Simulation summary

NiMo₂As (space group #11)
functional: DFT-r2SCAN
cell volume per atom: 14 Å^3/atom

Ba2LuGaAu2Te6 (space group C2/m)
functional: DFT-HSE06
calculated lowest direct band-gap energy E_dir: 0.249 eV

KHBr₂ (space group #140)
functional: MACE-MPA-0 (machine-learned potential)
cell volume per atom: 29 Å^3/atom

BiLi₅O₅ (space group #12)
functional: RPA@r2SCAN
formation energy: -1.8 eV per atom

ZnRh₄Zr₂Sc (space group #166)
functional: TM
near-Fermi-level density of states (DOS, window half-width ≈ 0.2 eV): 0.627 states/eV per atom

LiCoLa₂C (space group #123)
functional: DFT-r2SCAN
stiffness matrix element C33: 249.3 GPa
stiffness matrix element C44: 24.05 GPa
Poisson's ratio from the Hill-averaged bulk and shear moduli: 0.282
polycrystalline P-wave velocity: 4.790 km s⁻¹
S-wave velocity of the polycrystalline material: 2.639 km s⁻¹
θD from elastic constants: 316.9 K

MoOBr₂ (space group #12), biaxial ε∥ = +3.6%, (100) plane
functional: r2SCAN+rVV10
near-Fermi-level density of states (DOS, window half-width ≈ 0.2 eV): 0.423 states/eV per atom
strain-induced change in total energy: 43.66 meV per atom
mean in-plane stress (negative in compression): 8.507 GPa

Ag₃K₃SbAs (space group #160), P = 4.5 GPa
functional: DFT-r2SCAN
cell volume per atom: 26 Å^3/atom

MoCdN₂ (space group #186)
functional: BLYP
near-Fermi-level density of states (DOS, window half-width ≈ 0.2 eV): 0.180 states/eV per atom

Pt₄VSe₈Te₂ (space group #156)
functional: r2SCAN+D3(BJ)
cell volume per atom: 22 Å^3/atom

Bi₃Ca₈PO₂ (space group #38)
functional: DFT-HSE06
calculated energy gap: 1.7 eV

Ti₃Se₂Te₄ (space group #164), cell parameters taken from Zr₃Se₂Te₄
functional: r2SCAN+D3(BJ)
compression modulus: 12 GPa

YAg4Ga (space group Cmmm)
functional: DFT-PBEsol
compression modulus: 102 GPa

Mn₂V₆Ti (space group #12)
functional: PET-OMat-S (machine-learned potential)
remark: without LO-TO splitting
highest-frequency Γ mode without LO–TO splitting: 310 cm⁻¹

C₇H₆FN₃O₄S₂ (space group #1), biaxial ε∥ = -1.2%, (001) plane
functional: r2SCAN+D3(BJ)
remark: doubtful: the cell isn't fully relaxed
me*: 5.21 m0

RhCo₂Fe (space group #12)
functional: DFT-PBEsol
ρ_calc: 9.883 g/cc
average distance from each atom to its closest neighbor: 2.515 Å
lattice parameter a: 8.408 Å
unit cell dimension b: 2.571 Å
length of lattice vector c: 4.375 Å
β (conventional cell): 100.6 degrees

ordered Mg₀.₅Cd₀.₅Se₀.₅Te₀.₅ (space group #156)
functional: PET-OMat-S (machine-learned potential)
cell volume per atom: 32 Å^3/atom

Ga₄PdCo₂Ir (space group #12), C2/m ordering
functional: DFT-r2SCAN
ρ_calc: 10.93 g/cc
average distance from each atom to its closest neighbor: 2.564 Å
lattice parameter a: 7.301 Å
unit cell dimension b: 12.62 Å
length of lattice vector c: 7.302 Å
β (conventional cell): 109.7 degrees

B2Al3N3P2 (space group R3m)
functional: SevenNet-0 (machine-learned potential)
remark: without LO-TO splitting
highest-frequency Γ mode without LO–TO splitting: 969 cm⁻¹

ordered Si₀.₁₂₅Ge₀.₈₇₅N₂ (space group #148)
functional: DFT-PBEsol
cell volume per atom: 8 Å^3/atom

Sn₂CuNi₈Ag (space group #156)
functional: DFT-PBEsol
near-Fermi-level density of states (DOS, window half-width ≈ 0.4 eV): 1.128 states/eV per atom

PbAg₂BeS₄ (space group #121)
functional: DFT-r2SCAN
cell volume per atom: 22 Å^3/atom

IrB₂ (space group #59)
functional: DFT-HSE06
near-Fermi-level density of states (DOS, window half-width ≈ 0.2 eV): 0.219 states/eV per atom

Ta2TiO6 (space group C2/m), C2/m order with 33% unlike pairs
functional: MACE-MPA-0 (machine-learned potential)
energy relative to the C2/m ordering with 67% unlike pairs: 1.488 meV per atom